First-principles data

crystal & symmetry & system & functional & result & experiment \\
\hline
ZrTiO4 & P-4m2 & at 8 GPa & PBEsol & lattice parameter a 3.447 Å; c-axis lattice parameter 5.044 Å; mass per unit volume 5.628 g/cm³; nearest-neighbor distance averaged over all atoms 1.977 Å; shortest Zr–neighbor distance in the first coordination shell 2.007 Å; largest Zr–ligand distance in the first coordination shell 2.007 Å & ZrTiO4 (orthorhombic, Pbcn) at ambient pressure: density = 5.15 g/cm³ (theoretical density from unit cell) \\
hcp Y & P63/mmc & - & PBE & lattice parameter a 3.655 Å; c-axis lattice parameter 5.680 Å; mass per unit volume 4.494 g/cm³; nearest-neighbor distance averaged over all atoms 3.538 Å; shortest Y–neighbor distance in the first coordination shell 3.538 Å; largest Y–ligand distance in the first coordination shell 3.655 Å & a = 3.648 Å (α, powder, minor phase in V-Ti-Cr-Fe alloy, XRD Rietveld refinement), density = 4.48 g/cm³ \\
Ga$_{2}$NP & P3m1 & at 5 gigapascals & PBEsol & lattice parameter a 3.450 Å; c-axis lattice parameter 5.777 Å; mass per unit volume 5.144 g/cm³; nearest-neighbor distance averaged over all atoms 2.040 Å & - \\
Ir$_{2}$PtNiSi$_{4}$ & Pm & ε_[100] = +2.4%, uniaxial & PBE & lattice parameter a 5.549 Å; unit cell dimension b 3.439 Å; c-axis lattice parameter 6.014 Å; mass per unit volume 10.86 g/cm³; nearest-neighbor distance averaged over all atoms 2.395 Å; shortest Si–neighbor distance in the first coordination shell 2.367 Å & - \\
ordered Hf$_{0.25}$Zr$_{0.75}$C & C2/m & ε$_{biax}$ = +1.5% in the (010) plane & PBE & lattice parameter a 11.18 Å; unit cell dimension b 3.295 Å; c-axis lattice parameter 5.835 Å; mass per unit volume 7.852 g/cm³; nearest-neighbor distance averaged over all atoms 2.352 Å; shortest Zr–neighbor distance in the first coordination shell 2.357 Å & - \\
ScTaFe$_{3}$Pt$_{3}$ & P$\bar{4}$m2 & ε$_{biax}$ = -1% in the (001) plane & PBE & lattice parameter a 3.809 Å; c-axis lattice parameter 8.024 Å; mass per unit volume 13.96 g/cm³; nearest-neighbor distance averaged over all atoms 2.684 Å; shortest Sc–neighbor distance in the first coordination shell 2.694 Å; largest Sc–ligand distance in the first coordination shell 2.860 Å & - \\
ZrSnS$_{3}$Se & P3m1 & - & rVV10 & lattice parameter a 3.750 Å; c-axis lattice parameter 11.95 Å; mass per unit volume 4.393 g/cm³; nearest-neighbor distance averaged over all atoms 2.628 Å & - \\
HfZr2TiN4 & Pmm2 & -0.75% uniaxial strain along [100] & PBE & lattice parameter a 3.162 Å; unit cell dimension b 4.519 Å; c-axis lattice parameter 6.394 Å; mass per unit volume 8.448 g/cm³; nearest-neighbor distance averaged over all atoms 2.217 Å; shortest Ti–neighbor distance in the first coordination shell 2.183 Å & - \\
HfTaCSi & R3m & ε$_{biax}$ = +2.4% in the (0001) plane & PBE & lattice parameter a 3.284 Å; c-axis lattice parameter 19.42 Å; mass per unit volume 10.98 g/cm³; nearest-neighbor distance averaged over all atoms 2.361 Å; shortest C–neighbor distance in the first coordination shell 2.225 Å; largest C–ligand distance in the first coordination shell 2.281 Å & - \\
ordered TiSi$_{0.75}$Ge$_{0.25}$ & P2/m & - & PBEsol & lattice parameter a 4.281 Å; unit cell dimension b 3.614 Å; c-axis lattice parameter 7.539 Å; mass per unit volume 4.970 g/cm³; nearest-neighbor distance averaged over all atoms 2.599 Å; angle between the a and c axes of the conventional cell 93.82 deg & - \\
GdAsP$_{2}$ & C2/m & - & PBE+U & lattice parameter a 11.01 Å; unit cell dimension b 7.470 Å; c-axis lattice parameter 8.064 Å; angle between the a and c axes of the conventional cell 101.0 deg & - \\
SrPbRu2O6 & Imm2 & - & PBE & lattice parameter a 5.590 Å; unit cell dimension b 7.897 Å; c-axis lattice parameter 5.680 Å; mass per unit volume 7.854 g/cm³; nearest-neighbor distance averaged over all atoms 2.110 Å & - \\